Simulation summary

- Ca2Mg2Ag3Au5In4 in Cm: PBEsol mean nearest-neighbour (NN) distance of gold for a coordination number of 11 3.043 angstrom, mean nearest-neighbour (NN) distance of silver for a coordination number of 11 3.019 angstrom